DFT results

MoGa4 (space group Immm) / PBEsol (remark: doubtful) / near-Fermi-level density of states (DOS, window half-width ≈ 0.2 eV) 0.252 states/eV per atom
orthorhombic ordered InP₀.₂₅As₀.₅Sb₀.₂₅ (space group Amm2, No. 38), -1.6% uniaxial strain along [010] / PBE / first-shell In bond distance (max.) 2.800 Å / mean transverse strain ε_trans 0.432 %